r2SCAN run on Y3Rh3InSn2 (space group Amm2) finished: bare conduction-electron plasma energy Ep = 3.28 eV, minimum Drude plasma frequency over polarization directions = 2.81 eV, lowest bulk plasmon energy = 14.15 eV, solar energy absorption of an opaque layer = 47 %, daylight transmittance of a 10 nm film = 26 %, width of the energy range where the principal components of Re ε differ in sign = 0.00 eV
r²SCAN+rVV10 run on BeSe (space group P4/nmm) finished: formation energy = -0.79 eV per atom
r2SCAN run on BF2GaO3Ra (space group P6_3/m) finished: formation energy = -3.03 eV per atom
r2SCAN run on suolunite (Ca2Si2O5(OH)2·H2O) finished: K0 = 65 GPa
r²SCAN+U run on PbMnNpO5 (space group P-1) finished: hole effective mass along a direction 13° from [01−1] = 3.9 m_e, hole effective mass along a direction 6° from [011] = 8.5 m_e, effective mass of holes at 11° to the bc-plane normal = 9.6 m_e
r2SCAN run on InO6SbTi (space group P-31c) finished: bulk modulus −V(∂P/∂V) = 170 GPa
r²SCAN+U run on MnWO3F2 (space group Cmcm) finished: energy separation to the next valence band of the same spin = 0.00 eV
r²SCAN shifted to the HSE06 gap run on K4BiIn3O8 (space group R-3m) finished: n⊥c (λ = 589 nm) = 2.09, refractive index along the c axis at 589 nm = 1.97
r2SCAN run on Ag4Ga2Sr (space group P4_2/mnm) finished: Sr-site Vzz = -0.63 ×10²¹ V/m², EFG asymmetry parameter η at the Sr site = 0.54, magnitude of the Sr quadrupole coupling constant = 4.63 MHz, max. NQR freq. (Sr) = 0.753 MHz, Ag-site Vzz = -2.54 ×10²¹ V/m², EFG asymmetry parameter η at the Ag site = 0.06
r²SCAN+rVV10 run on Rb3La2ScTe6 (space group C2/m) finished: average volume per atom = 38.2 Å³/atom
r²SCAN+rVV10 run on C14H11NO (space group P-1) finished: formation energy relative to the convex hull = 157 meV atom⁻¹, atomisation energy per atom = 5.32 eV per atom, density = 1.40 g/cc
r²SCAN shifted to the HSE06 gap run on Ge2MgSe3 (space group Immm) finished: real part of the refractive index for E ∥ a at 589 nm = 5.28, nb(589 nm) = 5.29, refractive index along the c axis at 589 nm = 5.20